AlN, Tc(Al), charge -2, spin 2, about Cs symmetry, nucleus: N with 4 Al at 1.87 to 1.91 Å, 3.4 Å from the atom with the most spin, mean of 2 alike; r2SCAN on HSE06 geometries (remark: in a test radical the isotropic part was over 25% off the all-electron value); isotropic ¹⁴N hfcc 3.09 MHz; ¹⁴N anisotropic hyperfine constant b (A∥ = a + 2b) 0.40 MHz
GaN, Sn(Ga)–Fe(Ga) center, charge +1, spin 5/2, about Cs symmetry, nucleus: N with 2 Ga at 1.96 Å, 1 Fe at 1.99 Å and 1 Sn at 2.04 Å, 1.99 Å from the atom with the most spin; PBEsol on HSE06 geometries; isotropic ¹⁴N hfcc 4.92 MHz; ¹⁴N anisotropic hyperfine constant b (A∥ = a + 2b) 0.97 MHz; quadrupolar coupling constant C_Q for nitrogen-14 1.10 MHz; atomic spin population (Voronoi partitioning) 0.175 electrons